r2SCAN predicts that interfacial Zn replacing Cu in the CSL-matched θ-CuAl2/TiN (001)/(001) interface with Al-terminated θ-CuAl2 (one solute atom per 0.72 nm², matched at 1:4 surface cells, rotated by 0°, TiN strained by 0.3% and 0.3%) (remark: not checked against measurements; an idealized interface, with no sites tried inside the TiN) has a ΔEFS of a substitutional solute, bulk CuAl2 site to CuAl2 fracture surface (negative if bound) of -0.04 eV.
r2SCAN predicts that substitutional Ni on the Cu site at the coincidence-site interface of Al-terminated θ-CuAl2(001) and O-terminated α-quartz SiO2(0001) (one solute atom per 1.08 nm², matched at 3:5 surface cells, rotated by 15°, SiO2 strained by 3.5% and -0.4%) (remark: not checked against measurements; an idealized interface, with no sites tried inside the SiO2; the partner has distorted; the conductor would break within itself first; the fracture surfaces are metastable; the bare oxygen-rich face may have a lower form) has a ΔEFS of a substitutional solute, bulk CuAl2 site to CuAl2 fracture surface (negative if bound) of -0.12 eV.